Computed values

PET-OMAD-S (machine-learned potential) run on MgMoPt6 (No. 123), neutral platinum vacancy defect (VPt) (next to 4 Mo and 8 Pt), pure-element reservoirs, 32-atom supercell finished: defect formation energy = 1.88 eV
SevenNet-0 (machine-learned potential) run on MgZn7Se2Te6 (No. 1), neutral antisite selenium on the tellurium sublattice (SeTe) (site 5 of 6), pure-element reservoirs, 32-atom supercell finished: defect formation energy = -0.52 eV
DFT-HSE06 run on Au4AgCu2Sn5 (No. 156), neutral gold vacancy defect (VAu) (site 2 of 4), pure-element reservoirs, 36-atom supercell (remark: doubtful: it includes the strain energy of another functional's geometry) finished: defect formation energy = 0.55 eV
TM run on Ba3Ta2O7 (No. 139), neutral oxygen vacancy defect (VO) (site 3 of 3), pure-element reservoirs, 24-atom supercell (remark: doubtful: it includes the strain energy of another functional's geometry) finished: defect formation energy = 6.51 eV
DFT (LDA) run on CdHg4Se3Te2 (Cm), neutral Hg vacancy (site 1 of 4), 30-atom cell, from the pure elements (remark: doubtful: it includes the strain energy of another functional's geometry) finished: defect formation energy = 2.40 eV
DFT-r2SCAN run on VW4CN4 (No. 156), neutral antisite nitrogen on the carbon sublattice (N_{C}), pure-element reservoirs, 40-atom supercell finished: defect formation energy = 0.15 eV
MS-B86bl run on ZrNbSi2As2 (No. 99), neutral niobium vacancy defect (VNb), pure-element reservoirs, 24-atom supercell (remark: doubtful: it includes the strain energy of another functional's geometry) finished: defect formation energy = 4.03 eV
DFT-PBEsol run on ZrTiTa2N4 (No. 25), neutral antisite tantalum on the titanium sublattice (TaTi), pure-element reservoirs, 32-atom supercell finished: defect formation energy = 1.15 eV
rVV10 run on BeSe (P4/nmm), neutral Be vacancy, 64-atom cell, Se-rich finished: defect formation energy = 1.37 eV
SCAN run on CsAgSe4 (P212121), neutral Ag vacancy, 24-atom cell, from the pure elements (remark: doubtful: it includes the strain energy of another functional's geometry) finished: defect formation energy = 1.04 eV
MACE-MPA-0 (machine-learned potential) run on Zn2Cr3AlSe8 (No. 166), neutral chromium self-interstitial (Cr_{i}), pure-element reservoirs, 28-atom supercell finished: defect formation energy = 1.53 eV
DFT-r2SCAN run on LiTiIrSi (No. 216), neutral silicon vacancy defect (VSi), pure-element reservoirs, 64-atom supercell finished: defect formation energy = 4.84 eV